With HSE, we obtain for ordered Na₀.₂₅Li₀.₇₅NH₂ in No. 82 a theoretical Eg^dir of 4.32 eV and a theoretical electronic band gap Eg with SOC included of 4.17 eV. With r²SCAN, we obtain for CaNi in Cmcm a density of states at the Fermi level of 0.50 per eV per atom.